- O vacancy filled by one H in amorphous In-Hf-Zn oxide, In:Hf:Zn atomic ratio 3:1:2, mean over sites: HSE06 (relaxed in HSE06) + transition-state theory with r2SCAN prefactors (remark: a learned potential made the glass; not checked against measurements) log10 k_hop(100 °C) in s⁻¹, minimum-Ea transfer of H from a metal cation to a lattice oxygen giving OH, charge state +1 -4.1, log10 k_hop(250 °C) in s⁻¹, minimum-Ea transfer of H from a metal cation to a lattice oxygen giving OH, charge state +1 0.9, log10 k_hop(400 °C) in s⁻¹, minimum-Ea transfer of H from a metal cation to a lattice oxygen giving OH, charge state +1 3.7
- oxygen vacancy in amorphous In–Nb–O (In:Nb = 5:1), mean over sites: HISS + transition-state theory with r2SCAN prefactors (remark: a learned potential made the glass; not checked against measurements; only 5 of 12 sites gave a value; in r2SCAN it would probably ionise first at most sites; a larger cell would probably lower r2SCAN's barrier at most sites) lg(k/s⁻¹) of lowest-barrier vacancy hopping at 100 °C in charge state 0 -12.3, lg(k/s⁻¹) of lowest-barrier vacancy hopping at 250 °C in charge state 0 -4.9, lg(k/s⁻¹) of lowest-barrier vacancy hopping at 400 °C in charge state 0 -0.8
- interstitial O in non-crystalline Ga2O3, mean over sites: r2SCAN + transition-state theory (remark: a learned potential made the glass; not checked against measurements; a lower hop is often missed) log10 of the lowest-barrier hop rate per second, charge -2, spare oxide ion moving on, at 100 °C 0.8, log10 of the lowest-barrier hop rate per second, charge -2, spare oxide ion moving on, at 250 °C 4.4, log10 of the lowest-barrier hop rate per second, charge -2, spare oxide ion moving on, at 400 °C 6.3
- oxygen vacancy in amorphous In–Sn–O (In:Sn = 5:1), mean over sites: DD-PBE0 + transition-state theory with r2SCAN prefactors (remark: a learned potential made the glass; not checked against measurements; only 5 of 24 sites gave a value; in r2SCAN it would probably ionise first at most sites; a larger cell would probably lower r2SCAN's barrier at most sites) lg(k/s⁻¹) of lowest-barrier vacancy hopping at 100 °C in charge state 0 -17.8, lg(k/s⁻¹) of lowest-barrier vacancy hopping at 250 °C in charge state 0 -8.8, lg(k/s⁻¹) of lowest-barrier vacancy hopping at 400 °C in charge state 0 -3.8
- oxygen vacancy in amorphous Ga–Zn–O (Ga:Zn = 2:1), mean over sites: HISS + transition-state theory with r2SCAN prefactors (remark: a learned potential made the glass; not checked against measurements; in r2SCAN it would probably ionise first at most sites; a larger cell would probably lower r2SCAN's barrier at some sites) lg(k/s⁻¹) of lowest-barrier vacancy hopping at 100 °C in charge state 0 -15.8, lg(k/s⁻¹) of lowest-barrier vacancy hopping at 250 °C in charge state 0 -7.3, lg(k/s⁻¹) of lowest-barrier vacancy hopping at 400 °C in charge state 0 -2.6
- fluorine interstitial (F_i) in a-In-Ga-Zn-O with In:Ga:Zn = 3:2:1, mean over sites: DD-PBE0 + transition-state theory with r2SCAN prefactors (remark: a learned potential made the glass; not checked against measurements; a lower hop is often missed; one hop doesn't show how mobile it is) log10 k_hop for F relocating by its lowest-barrier hop, k in s⁻¹, q = -1, 100 °C -0.3, log10 k_hop for F relocating by its lowest-barrier hop, k in s⁻¹, q = -1, 250 °C 3.5, log10 k_hop for F relocating by its lowest-barrier hop, k in s⁻¹, q = -1, 400 °C 5.6